Calculated properties

1. ordered W1.5Mo0.5Ru (space group No. 38): DFT-PBEsol (remark: doubtful: the cell and its end members may not have kept one structure) mixing energy relative to WMo and WRu in the Amm2 structure 122.4 meV per atom
2. ScSbTe3 (space group No. 10), ultrathin sheet, 1L: DFT (LDA) conduction band minimum below the vacuum level 5.1 eV
3. CaCu5 (space group P6/mmm), Y substituting for Ca, 1 in 6: PET-MAD-S 1.6 (machine-learned potential) energy of substitution -0.4 eV
4. ScIn3AlN5 (space group No. 160), neutral O interstitial, 30-atom supercell, elemental reference states: DFT (r2SCAN) defect formation enthalpy ΔHf -0.9 eV
5. K2Pb2Si2O7 (space group No. 147): DFT-PBE lowest zone-center optical phonon frequency (negative if imaginary) 48.20 cm⁻¹
6. hafnium orthosilicate (HfSiO4) (space group No. 109): DFT-PBEsol (remark: doubtful: the cell and its end members may not have kept one structure) mixing energy relative to SiO2 and HfO2 in the P42/mnm structure 160.4 meV per atom
7. GeSSe (space group P-3m1): r²SCAN+rVV10 mean density of states in a window of roughly ±0.4 eV centred on EF 0.147 states/eV per atom
8. gamma''-NbNi3(100) surface, 5.4 Å slab: DFT-PBEsol surface energy 2.9 J m⁻²